{"formula": "Fm-3m Pt(110) on Pm-3m RbHgF3(110), fit 2", "xc": "r²SCAN+rVV10 with HSE06 band edges", "remark": "this method failed a lab check: a barrier's change between two metals on one substrate", "electron barrier [eV]": 0.764, "hole barrier [eV]": 1.46}
{"formula": "α-FeSi2 on ZnS(110)", "xc": "r²SCAN with HSE06 band edges", "remark": "this method failed a lab check: a barrier's change between two contacts on one III–V crystal; this method failed a lab check: a barrier's change between two nitrides or other such compounds on Si or Ge", "electron barrier [eV]": 1.58, "hole barrier [eV]": 1.78}
{"formula": "MgWO4 (010) (wolframite type)–Ni (001) interface", "xc": "r²SCAN+rVV10 with HSE06 band edges", "electron barrier [eV]": 0.731}
{"formula": "hexagonal YSi2 (10-10)/InGaN2 (100) [wurtzite (11-20)] interface", "xc": "r²SCAN+rVV10 with HSE06 band edges", "remark": "this method failed a lab check: a barrier's change between two metals on one substrate", "electron barrier [eV]": -0.223, "hole barrier [eV]": 1.82}
{"formula": "DyH2 (111)/SrF2 (111) interface, coincidence cell 2", "xc": "r²SCAN+rVV10 with HSE06 band edges", "remark": "this method failed a lab check: a barrier's change between two metals on one substrate; 4f levels left out", "electron barrier [eV]": 1.46, "hole barrier [eV]": 7.61}
{"formula": "Im-3m W(110) on Fd-3m Ge(110)", "xc": "r²SCAN+rVV10 with HSE06 band edges", "remark": "this method failed a lab check: a barrier's change between two metals on one substrate", "electron barrier [eV]": 0.479, "hole barrier [eV]": 0.192, "experimental value": "W on Ge: Schottky barrier for electrons 0.48 eV (300 K)"}
{"formula": "Al (100)/HfSiO4 (110) interface", "xc": "r²SCAN+rVV10 with HSE06 band edges", "remark": "this method failed a lab check: a barrier's change between two metals on one substrate", "electron barrier [eV]": 1.80, "hole barrier [eV]": 5.49}
{"formula": "TaO2 (100)/MgI2 (0001) interface, coincidence cell 2", "xc": "r²SCAN+rVV10 with HSE06 band edges", "remark": "this method failed a lab check: a barrier's change between two metals on one substrate", "electron barrier [eV]": 2.30, "hole barrier [eV]": 1.84}